First-principles data

r²SCAN predicts that a Zn atom (bonded to 4 O; 3.76 Å from the defect) at interstitial H (charge -1; as H on metal; nearest metals In at 1.9 Å, In at 2.0 Å, In at 3.6 Å, In at 3.7 Å and In at 3.7 Å) in low-density non-crystalline InGaZnO₄ (mass density 5.53 g/cm³) (remark: such values missed their lab check; a learned potential made the glass; usually not the lowest form at this charge) has a quadrupole coupling C_Q of ⁶⁷Zn of 28.3 MHz and a field-gradient asymmetry η of 0.61.